Simulation summary

We ran r²SCAN+rVV10 on a C atom (bonded to O and 2 C; one of 2 alike) of intact adsorbed acetylacetone (enol) on clean (1-102)-oriented α-Al2O3 surface (adsorbed at a surface density of 0.82 × 10¹⁴ per cm²) (remark: at best metastable, as a reacted form is lower) and found that its length of the C–O bond is 1.36 angstrom, its shortest C-C bond distance is 1.36 angstrom, its longest C–C bond length is 1.47 angstrom and its height relative to the topmost heavy atom of the surface before adsorption is 2.5 angstrom.